Simulation summary

compound & space group & system & method & remark & result & measured \\
\hline
Ni5O6 & C2/m & neutral O vacancy, O-rich & r2SCAN+U & - & formation energy 2.59 eV & - \\
S1 Sc2 & P4/nmm & - & r2SCAN+rVV10 & the magnetic order is undecided & largest site-resolved magnetic moment 0.17 μB; magnetization 0.00 T; Fermi-level spin polarization magnitude 0.00 %; energy of the lowest non-ferromagnetic order relative to the ferromagnetic state -2 meV per magnetic atom & - \\
Ga1 P1 S2 Se2 & C2 & - & HSE06+D3 & - & net spin moment 0.00 μB per atom & - \\
Ba2 Cu1 Pt1 & R3m & - & r2SCAN+rVV10 & - & shear modulus 7 GPa; Young's modulus 19 GPa & - \\
C31 Hf16 Mo16 & R3m & spin-restricted & r²SCAN & - & density 10.83 g cm⁻³; atomisation energy per atom 7.29 eV per atom; DOS at EF 0.251 per eV per atom & - \\
Ge2 Hf1 O6 & P42/mnm & - & r2SCAN+rVV10 & - & enthalpy of formation -2.46 eV per atom & - \\
Zr2Ag & I4/mmm & - & r²SCAN & - & shear modulus 42 GPa; Young's modulus 111 GPa & - \\
In2 Mg1 Nd3 & P-3m1 & - & r²SCAN & 4f levels left out & calculated band gap Eg 0.00 eV & - \\
delta-TiN & - & - & r2SCAN+rVV10 & - & K0 302 GPa & bulk modulus 292 GPa \\
O16 Sr1 Zn15 & Cm & - & B3LYP & - & volume 12.7 Å3/atom & - \\
In2 O6 Sn1 Zn1 & R3 & - & r2SCAN+rVV10 & - & average electron effective mass 0.21 m_0 & - \\
Co1 Sc1 Sn1(101) surface & Pnma & - & r²SCAN & on (101), with the saddle 0.65 eV below the gas & r²SCAN barrier height Eb for dissociative chemisorption of gaseous H2O 0.00 eV & - \\